r²SCAN run on Mo₂TaTi₂W (space group P4/mmm, tetragonal) finished: bulk elastic modulus = 204 GPa
PBEsol run on Pb2Ti3O8 (space group C2/m) finished: bulk elastic modulus = 95 GPa
PET-OMat-S (machine-learned potential) run on As₂GeNi₅ (space group Immm, orthorhombic) finished: bulk elastic modulus = 156 GPa
r²SCAN run on Al₄MoNb₃ (space group I4mm, tetragonal) finished: bulk elastic modulus = 145 GPa